Calculated properties

Task: estimate the DFT (PBE) result for MnP-type FeAs (shear strain of +3.6% between the [001] and [100] directions) (remark: doubtful).
Answer: mean density of states in a window of roughly ±0.2 eV centred on E_F 0.293 states/eV per atom

Task: estimate the DFT (PBEsol) result for Co1 Ru1 Si4 (P4/mmm).
Answer: mean density of states in a window of roughly ±0.2 eV centred on E_F 0.419 states/eV per atom

Q: What does DFT (PBE) give for Zr2WGe6 (C222) (+3% shear strain between [100] and [010])?
A: The mean density of states in a window of roughly ±0.2 eV centred on E_F is 0.298 states/eV per atom, the E_strained − E_unstrained is 4.376 meV atom⁻¹ and the σ_shear is 2.745 GPa.

Task: estimate the DFT (PBE) result for MnFeTe2 (P-3m1) (+1% uniaxial strain along [0001], other dimensions held) (remark: doubtful).
Answer: mean density of states in a window of roughly ±0.2 eV centred on E_F 0.464 states/eV per atom and spin polarisation near the Fermi level 39.37 %

Task: estimate the DFT-LDA result for Ru1 Si1 V1 (F-43m).
Answer: mean density of states in a window of roughly ±0.2 eV centred on E_F 1.469 states/eV per atom, Fermi-surface average of v_F 2.347 10⁵ m/s, shear modulus (VRH average) 33.00 GPa, Hill Young's modulus E_H 93.74 GPa, C11 237.6 GPa and C12 175.9 GPa

Q: What does WC give for Mg4NSbI2 (I-4m2) (remark: doubtful)?
A: The mean density of states in a window of roughly ±0.2 eV centred on E_F is 0.037 states/eV per atom.

Q: What does DFT-LDA give for Sc4YN5 (I4/mmm)?
A: The mean density of states in a window of roughly ±0.2 eV centred on E_F is 0.030 states/eV per atom.

Q: What does DFT (PBE) give for O1 Ta1 Te1 (Pmn21) (at 2.5 gigapascals)?
A: The mean density of states in a window of roughly ±0.2 eV centred on E_F is 0.596 states/eV per atom.

Task: estimate the DFT-LDA result for a two-dimensional crystal of S2 Se2 Sn1 Zr1 (+1.2% in-plane biaxial strain).
Answer: mean density of states in a window of roughly ±0.2 eV centred on E_F 0.181 states/eV per atom

Q: What does DFT-LDA give for Co1 Ge2 Ni1 Si2 (R-3m) (shear strain of +1.12% between the [1-100] and [0001] directions)?
A: The mean density of states in a window of roughly ±0.2 eV centred on E_F is 0.203 states/eV per atom, the E_strained − E_unstrained is 0.294 meV atom⁻¹ and the σ_shear is 0.632 GPa.

Task: estimate the DFT (r2SCAN) result for Ca3 Pb1 (Pm-3m) (+2% (110) biaxial strain, out-of-plane dimension fixed) (remark: doubtful: the average over energy may be far from the value at the Fermi level itself, and can even change the other way).
Answer: mean density of states in a window of roughly ±0.2 eV centred on E_F 0.463 states/eV per atom and Fermi-surface average of v_F 1.421 10⁵ m/s

Q: What does LAK give for O5 Rb2 Sn2 (P4/mmm)?
A: The mean density of states in a window of roughly ±0.2 eV centred on E_F is 0.049 states/eV per atom.

Q: What does DFT (PBEsol) give for B1 Nb4 P1 Te2 (P-3m1) (+1.5% biaxial strain parallel to (0001))?
A: The mean density of states in a window of roughly ±0.2 eV centred on E_F is 0.562 states/eV per atom.

Q: What does DFT (PBEsol) give for ordered W0.5Mo0.5O3 (P4/mmm) (remark: doubtful)?
A: The mean density of states in a window of roughly ±0.2 eV centred on E_F is 0.078 states/eV per atom.

Task: estimate the DFT (PBEsol) result for Co2 Cu2 Ru1 (I4/mmm) (cell parameters taken from RuRh2Co2).
Answer: mean density of states in a window of roughly ±0.2 eV centred on E_F 1.122 states/eV per atom, spin polarisation near the Fermi level -32.16 % and maximum site-projected spin moment 1.634 μB

Q: What does DFT (r2SCAN) give for LaAgAl3 (I4mm)?
A: The mean density of states in a window of roughly ±0.2 eV centred on E_F is 0.256 states/eV per atom.